First-principles data

crystal & symmetry & theory & result \\
\hline
BaAgIn2Sn & I4mm & DFT-r2SCAN & second-order elastic constant C$_{11}$ 68.1 GPa; second-order elastic constant C$_{12}$ 34.0 GPa; second-order elastic constant C$_{13}$ 33.7 GPa; second-order elastic constant C$_{33}$ 79.4 GPa; second-order elastic constant C$_{44}$ 27.5 GPa; second-order elastic constant C$_{66}$ 25.0 GPa \\
Ca2SiO4 & P21/c & DFT-r2SCAN & second-order elastic constant C$_{46}$ -5.5 GPa \\
C$_{6}$H$_{12}$ClCuNO$_{5}$ & Cc & r²SCAN+rVV10 & second-order elastic constant C$_{44}$ 13.9 GPa; second-order elastic constant C$_{55}$ 16.4 GPa; second-order elastic constant C$_{66}$ 8.6 GPa; second-order elastic constant C$_{15}$ 7.9 GPa; second-order elastic constant C$_{25}$ -8.0 GPa; second-order elastic constant C$_{35}$ 0.0 GPa \\
CaAs$_{4}$ & P4$_{1}$2$_{1}$2 & r²SCAN+rVV10 & second-order elastic constant C$_{11}$ 54.3 GPa; second-order elastic constant C$_{12}$ 38.2 GPa; second-order elastic constant C$_{13}$ 33.5 GPa; second-order elastic constant C$_{33}$ 73.7 GPa; second-order elastic constant C$_{44}$ 20.4 GPa; second-order elastic constant C$_{66}$ 27.0 GPa \\
MnRh$_{6}$Zn$_{5}$ & Cmmm & DFT-r2SCAN & second-order elastic constant C$_{11}$ 327 GPa; second-order elastic constant C$_{12}$ 92.8 GPa; second-order elastic constant C$_{13}$ 156 GPa; second-order elastic constant C$_{22}$ 323 GPa; second-order elastic constant C$_{23}$ 158 GPa; second-order elastic constant C$_{33}$ 262 GPa \\
Ti$_{6}$PdIn & Pm$\bar{3}$ & DFT-r2SCAN & second-order elastic constant C$_{11}$ 205 GPa; second-order elastic constant C$_{12}$ 75.7 GPa; second-order elastic constant C$_{44}$ 49.5 GPa \\
Mg$_{2}$CoRuAs$_{2}$ & Ibam & DFT-r2SCAN & second-order elastic constant C$_{44}$ 42.1 GPa; second-order elastic constant C$_{55}$ 62.1 GPa; second-order elastic constant C$_{66}$ 39.1 GPa \\
C28H32CdN2O4P2S4 & P-1 & r²SCAN+rVV10 & second-order elastic constant C$_{11}$ 17.3 GPa; second-order elastic constant C$_{12}$ 6.9 GPa; second-order elastic constant C$_{13}$ 14.5 GPa; second-order elastic constant C$_{22}$ 13.2 GPa; second-order elastic constant C$_{23}$ 8.1 GPa; second-order elastic constant C$_{33}$ 32.4 GPa \\
Na$_{3}$TlO$_{2}$ & Pnma & DFT-r2SCAN & second-order elastic constant C$_{44}$ 28.5 GPa; second-order elastic constant C$_{55}$ 30.3 GPa; second-order elastic constant C$_{66}$ 29.8 GPa \\
BaCaMgAs$_{2}$ & Cmc2$_{1}$ & r²SCAN+rVV10 & second-order elastic constant C$_{11}$ 99.9 GPa; second-order elastic constant C$_{12}$ 37.6 GPa; second-order elastic constant C$_{13}$ 23.2 GPa; second-order elastic constant C$_{22}$ 86.9 GPa; second-order elastic constant C$_{23}$ 25.0 GPa; second-order elastic constant C$_{33}$ 62.5 GPa \\
TiV3O8 & Cc & r²SCAN+U & second-order elastic constant C$_{44}$ 59.3 GPa; second-order elastic constant C$_{55}$ 50.2 GPa; second-order elastic constant C$_{66}$ 54.0 GPa; second-order elastic constant C$_{15}$ -3.7 GPa; second-order elastic constant C$_{25}$ -8.1 GPa; second-order elastic constant C$_{35}$ -8.9 GPa \\
Mn3SnC & Pm-3m & DFT-r2SCAN & second-order elastic constant C$_{11}$ 187 GPa; second-order elastic constant C$_{12}$ 47.4 GPa; second-order elastic constant C$_{44}$ 56.2 GPa \\
La3CrS6 & Pnnm & DFT-r2SCAN & second-order elastic constant C$_{11}$ 127 GPa; second-order elastic constant C$_{12}$ 60.3 GPa; second-order elastic constant C$_{13}$ 50.6 GPa; second-order elastic constant C$_{22}$ 107 GPa; second-order elastic constant C$_{23}$ 50.0 GPa; second-order elastic constant C$_{33}$ 150 GPa \\
KBaB$_{5}$O$_{9}$ & P2$_{1}$/c & DFT-r2SCAN & second-order elastic constant C$_{11}$ 139 GPa; second-order elastic constant C$_{12}$ 27.1 GPa; second-order elastic constant C$_{13}$ 15.2 GPa; second-order elastic constant C$_{22}$ 67.1 GPa; second-order elastic constant C$_{23}$ 23.9 GPa; second-order elastic constant C$_{33}$ 36.9 GPa \\
NbNiPd & Cmcm & DFT-r2SCAN & second-order elastic constant C$_{44}$ 82.9 GPa; second-order elastic constant C$_{55}$ 65.6 GPa; second-order elastic constant C$_{66}$ 69.1 GPa \\
MnGaO$_{3}$ & Cmcm & r²SCAN+U & second-order elastic constant C$_{11}$ 367 GPa; second-order elastic constant C$_{12}$ 152 GPa; second-order elastic constant C$_{13}$ 110 GPa; second-order elastic constant C$_{22}$ 285 GPa; second-order elastic constant C$_{23}$ 110 GPa; second-order elastic constant C$_{33}$ 288 GPa \\